## Ca3Cu2Si4 (C2/m)
r²SCAN results
volume per atom: 20 Å^3/atom

## Cs$_3$AlO$_3$ (P2$_1$/c, No. 14)
r²SCAN results
stiffness matrix element C$_{46}$: -2.5 GPa

## Li2SnF6 (P42/mnm)
r²SCAN + spin-orbit coupling results
SOC-corrected r2SCAN band gap: 6.22 eV

## Sr$_6$V$_9$O$_2$S$_{22}$ (P$\bar{1}$, No. 2)
r²SCAN results
formation energy per atom: -1.6 eV atom⁻¹